Computed values

- C7H4Cl4FGaO (P21/m, monoclinic): r2SCAN+rVV10 shifted to the HSE06 gap long-wavelength limit of the optical refractive index n∞ 1.75, electronic part of the relative permittivity (εel) 3.07, RI at 589 nm 1.81, static electronic birefringence 0.317, birefringence Δn at 589 nm 0.403, Abbe number 16
- K3Tb3PaS8 (R-3m, rhombohedral): r2SCAN+rVV10 shifted to the HSE06 gap long-wavelength limit of the optical refractive index n∞ 2.11, electronic part of the relative permittivity (εel) 4.44, RI at 589 nm 2.22, static electronic birefringence 0.148, birefringence Δn at 589 nm 0.274, threshold energy for direct absorption of 1 per micrometer 1.96 eV